Task: estimate the PBEsol on HSE06 geometries result for Li on Zn's site next to a vacancy of Zn in wurtzite ZnO in P63mc (charge -2, spin 1/2, about C1 symmetry, nucleus: Zn with 4 O at 1.95 to 1.97 Å, 1.97 Å from the atom with the most spin).
Answer: CQ(⁶⁷Zn) 11.3 MHz and Voronoi spin population of the atom 0.014 electrons